Calculated properties

La8CoIrPd2 in P2/m, 193Ir Mössbauer spectrum by r2SCAN -> Mössbauer quadrupole splitting of iridium -3.89 mm/s, V$_{zz}$(Ir) -22.4 ×10²¹ V/m², η$_{Q}$(Ir) 0.90
monoclinic La$_{2}$CdIrO$_{6}$ in P2$_{1}$/c, 193Ir Mössbauer parameters by r2SCAN -> Mössbauer quadrupole splitting of iridium -4.68 mm/s, V$_{zz}$(Ir) -30.3 ×10²¹ V/m², η$_{Q}$(Ir) 0.13
tetragonal Zr$_{3}$Au$_{2}$Zn in P4/mmm, 197Au Mössbauer parameters by r2SCAN -> Mössbauer quadrupole splitting of gold -1.18 mm/s, V$_{zz}$(Au) -11.1 ×10²¹ V/m², η$_{Q}$(Au) 0.00
tetragonal Sr$_{2}$IrSbN in P4/mmm, 193Ir Mössbauer parameters by r2SCAN+rVV10 -> Mössbauer quadrupole splitting of iridium -9.41 mm/s, V$_{zz}$(Ir) -61.0 ×10²¹ V/m², η$_{Q}$(Ir) 0.00
tetragonal SrRhIrP$_{2}$ in I$\bar{4}$m2, 193Ir Mössbauer parameters by r2SCAN -> Mössbauer quadrupole splitting of iridium 0.26 mm/s, V$_{zz}$(Ir) 1.68 ×10²¹ V/m², η$_{Q}$(Ir) 0.00
Ti6Ni5Ir in C2/m, 193Ir Mössbauer spectrum by r2SCAN -> Mössbauer quadrupole splitting of iridium -1.90 mm/s, V$_{zz}$(Ir) -12.2 ×10²¹ V/m², η$_{Q}$(Ir) 0.19
monoclinic HgIr(PO$_{4}$)$_{2}$ in C2/m, 193Ir Mössbauer parameters by r2SCAN -> Mössbauer quadrupole splitting of iridium -2.92 mm/s, V$_{zz}$(Ir) -18.9 ×10²¹ V/m², η$_{Q}$(Ir) 0.15
orthorhombic LaNiAuAl$_{5}$ in Imm2, 197Au Mössbauer parameters by r2SCAN -> Mössbauer quadrupole splitting of gold 0.48 mm/s, V$_{zz}$(Au) 4.49 ×10²¹ V/m², η$_{Q}$(Au) 0.14
orthorhombic VIrSi in Pnma, 193Ir Mössbauer parameters by r2SCAN -> Mössbauer quadrupole splitting of iridium -1.23 mm/s, V$_{zz}$(Ir) -7.28 ×10²¹ V/m², η$_{Q}$(Ir) 0.76
tetragonal Pd$_{2}$CuAu in P4/mmm, 197Au Mössbauer parameters by r2SCAN -> Mössbauer quadrupole splitting of gold -0.74 mm/s, V$_{zz}$(Au) -6.97 ×10²¹ V/m², η$_{Q}$(Au) 0.00
rhombohedral Ba$_{2}$CuAu$_{6}$Si in R$\bar{3}$m, 197Au Mössbauer parameters by r2SCAN -> Mössbauer quadrupole splitting of gold -2.96 mm/s, V$_{zz}$(Au) -27.8 ×10²¹ V/m², η$_{Q}$(Au) 0.14
rhombohedral Ba$_{12}$IrPd$_{6}$ in R$\bar{3}$, 193Ir Mössbauer parameters by r2SCAN -> Mössbauer quadrupole splitting of iridium -1.27 mm/s, V$_{zz}$(Ir) -8.26 ×10²¹ V/m², η$_{Q}$(Ir) 0.00
AuIn6Bi2 in P2/m, 197Au Mössbauer spectrum by r2SCAN+rVV10 -> Mössbauer quadrupole splitting of gold -0.19 mm/s, V$_{zz}$(Au) -1.65 ×10²¹ V/m², η$_{Q}$(Au) 0.81
orthorhombic Pd$_{3}$AuSn$_{2}$ in Pmc2$_{1}$, 197Au Mössbauer parameters by r2SCAN -> Mössbauer quadrupole splitting of gold -0.63 mm/s, V$_{zz}$(Au) -5.67 ×10²¹ V/m², η$_{Q}$(Au) 0.49
tetragonal YV$_{2}$Ir$_{2}$ in I4/mmm, 193Ir Mössbauer parameters by r2SCAN -> Mössbauer quadrupole splitting of iridium -2.95 mm/s, V$_{zz}$(Ir) -19.1 ×10²¹ V/m², η$_{Q}$(Ir) 0.00
orthorhombic BaAuBi$_{3}$ in Pmn2$_{1}$, 197Au Mössbauer parameters by r2SCAN+rVV10 -> Mössbauer quadrupole splitting of gold 0.93 mm/s, V$_{zz}$(Au) 7.94 ×10²¹ V/m², η$_{Q}$(Au) 0.83
tetragonal Ba$_{2}$IrPtGe in P4/nmm, 193Ir Mössbauer parameters by r2SCAN -> Mössbauer quadrupole splitting of iridium 0.17 mm/s, V$_{zz}$(Ir) 1.09 ×10²¹ V/m², η$_{Q}$(Ir) 0.00
hexagonal SrIr$_{3}$Ge$_{2}$ in P6/mmm, 193Ir Mössbauer parameters by r2SCAN -> Mössbauer quadrupole splitting of iridium 1.59 mm/s, V$_{zz}$(Ir) 10.2 ×10²¹ V/m², η$_{Q}$(Ir) 0.30
ScNiRhAu in Pmmm, 197Au Mössbauer spectrum by r2SCAN -> Mössbauer quadrupole splitting of gold 1.40 mm/s, V$_{zz}$(Au) 12.3 ×10²¹ V/m², η$_{Q}$(Au) 0.68
tetragonal CuAuGa$_{2}$Te$_{4}$ in I$\bar{4}$2m, 197Au Mössbauer parameters by r2SCAN+rVV10 -> Mössbauer quadrupole splitting of gold -0.14 mm/s, V$_{zz}$(Au) -1.31 ×10²¹ V/m², η$_{Q}$(Au) 0.00
PtAuSn2 in P-3m1, 197Au Mössbauer spectrum by r2SCAN -> Mössbauer quadrupole splitting of gold -2.33 mm/s, V$_{zz}$(Au) -22.0 ×10²¹ V/m², η$_{Q}$(Au) 0.00
monoclinic Cs$_{2}$Au$_{2}$Cd$_{3}$ in C2/m, 197Au Mössbauer parameters by r2SCAN -> Mössbauer quadrupole splitting of gold 2.89 mm/s, V$_{zz}$(Au) 27.1 ×10²¹ V/m², η$_{Q}$(Au) 0.19
tetragonal TiTaIrPt in I$\bar{4}$m2, 193Ir Mössbauer parameters by r2SCAN -> Mössbauer quadrupole splitting of iridium -0.93 mm/s, V$_{zz}$(Ir) -6.03 ×10²¹ V/m², η$_{Q}$(Ir) 0.00
orthorhombic V$_{2}$IrB$_{2}$ in Pnnm, 193Ir Mössbauer parameters by r2SCAN -> Mössbauer quadrupole splitting of iridium 2.99 mm/s, V$_{zz}$(Ir) 19.4 ×10²¹ V/m², η$_{Q}$(Ir) 0.09